Simulation summary

Formula, Method, Remark, Result
one tungsten atom incorporated on the tantalum sublattice of TaSi₂ at 3.3 Å below the silicon-terminated (101̄2) face, RPBE on rescaled rev-vdW-DF2 geometries, the same calculation in rev-vdW-DF2 missed its lab check on pure metals, substitution energy of W for Ta relative to bulk W and bulk Ta 0.55 eV; E_segr from a like site at 4.2 Å depth to this site (negative if exothermic) -0.03 eV
Pt in place of one Mo atom 0.1 Å below the Mo/Si-terminated tetragonal MoSi2(110) surface, RPBE on rescaled rev-vdW-DF2 geometries, the same calculation in rev-vdW-DF2 missed its lab check on pure metals, substitution energy of Pt for Mo relative to bulk Pt and bulk Mo -1.22 eV; E_segr from a like site at 4.6 Å depth to this site (negative if exothermic) -3.07 eV